HSE06 ΔSCF on r2SCAN+rVV10 geometries run on adsorbate-free β-Ga2O3(010), W atom (in F5W; bonded to 5 F, and to 2 O of the surface) of reacted WF6 (split into F5W (on Ga and O) and F (on Ga)), 0.73 nm⁻² coverage (remark: its lab check passed, but had no case like this; the surface is metastable, as it has a lower form; its calibration, in a metal, may not carry over; other products may be lower; less sure, as electrons probably drifted into a level that the hole pulls down; functionals disagree widely; less sure for a transition metal in a compound) finished: core-level W 4f7/2 binding energy (from the vacuum level of the adsorbate-free surface, calibrated to one measured line) = 43.40 eV